Simulation summary

formula  symmetry  system  functional  remark  result
Sn2S3Se  Ima2  As substituting for Se, 1 in 4  LDA  doubtful  net spin moment of the cell 0.296 μB; largest spin moment on one atom 0.122 μB
Cs2SiF6  Fm-3m  neutral Cs vacancy, 36-atom cell, from the pure elements  r2SCAN  -  defect formation energy 7.85 eV
As1 Bi1 Ca4  I4mm  Ni_As, 1-in-5 replacement  PBEsol  -  substitution energy 3.79 eV
Al2 As7 Ga5  Cm  neutral As_i, cell size N_atoms = 42  PBE  doubtful  net spin moment of the cell 0.333 μB; largest spin moment on one atom 0.044 μB
As8 Ga5 In3  Amm2  neutral v_Ga (site 3 of 3), cell size N_atoms = 32  LDA  -  mean outward shift of the defect site's first shell of neighbours -0.279 Å; largest shift of a host atom 0.346 Å
Ni1 Pd1  R-3m  Cd_Pd, 5.56% Cd doping  PBE  -  density of states within about 0.4 eV of the Fermi level 1.400 states/eV per atom; spin polarisation near the Fermi level -57.33 %; net spin moment of the cell 16.96 μB; largest spin moment on one atom 0.837 μB
HfZrSnS6  -  sheet  r2SCAN  -  ionization potential 6.82 eV
O6 Pb2 Ti1 Zr1  Pmm2  N_O (next to 2 Zr), 8.33% N doping  r2SCAN  -  calculated widest gap near the Fermi level 1.487 eV; calculated gap between filled and empty levels 0.267 eV